Calculated properties

RPBE gives Ge-doped Σ3 (112)[1-10] symmetric tilt grain boundary in bcc W (1 solute atom per 0.74 nm²) (remark: the same calculation in r2SCAN missed its lab check) a solute segregation energy to the lowest-energy site from a substitutional site in bulk W (negative if bound) of -0.44 eV.